* PdTi₅ (space group #65), (100)-oriented surface, 6.6 Å thin film: r2SCAN+SOC mean density of states in a window of roughly ±0.2 eV centred on EF 1.619 states/eV per atom